formula; space group; case; theory; remark; result; experiment
Lu3NiGa5; P-62m, no. 189; ε = +1% along [0001], all other strain components zero; DFT-PBEsol; -; N(E) within ~0.2 eV of E_F 0.271 states/eV per atom; -
bcc Cr; -; -; DFT (LDA); doubtful; "N(E) within ~0.2 eV of E_F 0.690 states/eV per atom; Fermi velocity averaged over the Fermi surface 5.549 10⁵ m/s; polycrystalline shear modulus in the Voigt-Reuss-Hill approximation 137.2 GPa; Young's modulus E in the Hill approximation 357.4 GPa; stiffness matrix element C11 567.4 GPa; stiffness matrix element C12 167.5 GPa"; shear modulus = 117 GPa (bcc), Young's modulus = 289 GPa (293 K), C11 = 339.8 GPa (bcc, 298 K), C12 = 67.8 GPa (single crystal, 293 K)
Zr2Si; I4/mcm, no. 140; lattice fixed to that of Ta2Si; DFT-PBEsol; -; "N(E) within ~0.2 eV of E_F 0.424 states/eV per atom; isotropically averaged Drude plasma energy 4.199 eV; basal-plane Drude plasma energy ħω_p 3.881 eV; intraband plasma energy for polarisation parallel to the c axis 4.772 eV; bulk resistivity × MFP, directional mean 14.83 10⁻¹⁶ Ω m²; basal-plane ρλ 16.81 10⁻¹⁶ Ω m²"; -
Ga2BC2; I4/mmm; -; DFT-PBEsol; -; N(E) within ~0.2 eV of E_F 0.150 states/eV per atom; -
ordered Ga2Se1.5Te1.5; C2, no. 5; lattice fixed to that of Sc4Se3Te3; DFT-PBE; -; N(E) within ~0.2 eV of E_F 0.368 states/eV per atom; -
Co2GaAl; P4/mmm; -; DFT-PBE; -; "N(E) within ~0.2 eV of E_F 0.532 states/eV per atom; Fermi velocity averaged over the Fermi surface 2.538 10⁵ m/s"; -
Mn3Ni3Sn2; Amm2; -1.2% biaxial strain in the (001) plane; DFT-PBEsol; -; "N(E) within ~0.2 eV of E_F 0.849 states/eV per atom; spin polarization ratio near the Fermi energy -5.80 %; largest local spin magnetic moment μ_spin 2.242 Bohr magnetons; strain-induced change in total energy 2.760 meV per atom; half-trace of the in-plane stress tensor (compression negative) -3.110 GPa"; -
ordered Sn0.625Si0.375; P3m1, no. 156; +1.5% (0001) biaxial strain; PW91; -; "N(E) within ~0.2 eV of E_F 0.110 states/eV per atom; strain-induced change in total energy 3.491 meV per atom; half-trace of the in-plane stress tensor (compression negative) 1.353 GPa"; -
Th2Ge; I4/mcm, no. 140; -; DFT-PBEsol; -; N(E) within ~0.2 eV of E_F 0.731 states/eV per atom; -
CdSnSeTe; P3m1, no. 156; lattice fixed to that of CdZnSeTe; DFT-PBEsol; -; "N(E) within ~0.2 eV of E_F 0.209 states/eV per atom; Fermi velocity averaged over the Fermi surface 5.460 10⁵ m/s"; -
rutile-type RuO2; -; +2% (001) biaxial strain, out-of-plane dimension fixed; DFT-PBEsol; -; "N(E) within ~0.2 eV of E_F 0.627 states/eV per atom; strain-induced change in total energy 13.57 meV per atom; half-trace of the in-plane stress tensor (compression negative) 10.55 GPa"; -
AgAlSTe; R3m, no. 160; -; SCAN; -; "N(E) within ~0.2 eV of E_F 0.196 states/eV per atom; Fermi velocity averaged over the Fermi surface 5.366 10⁵ m/s"; -